Calculations on Hg2B2O5 (P-1) (on the lattice of Cd2B2O5) with GGA-PBEsol yield an average electron effective mass of 0.54 m₀. Calculations on Rb2LiOs2O6 (R-3, rhombohedral) with rSCAN yield a magnetic moment of 0.10 μ_B/atom.